Y4Si2O7S3 (I41/amd); r2SCAN meta-GGA; ⟨V_Bader⟩(Y): 13.1 Å3; ⟨V_Bader⟩(Si): 2.8 Å3; ⟨V_Bader⟩(O): 13.4 Å3; ⟨V_Bader⟩(S): 27.0 Å3
cubic SrLaZnGa (F4̄3m); r2SCAN meta-GGA; 11 component of the elastic stiffness tensor in Voigt notation: 70.7 GPa; 12 component of the elastic stiffness tensor in Voigt notation: 28.5 GPa; 44 component of the elastic stiffness tensor in Voigt notation: 30.7 GPa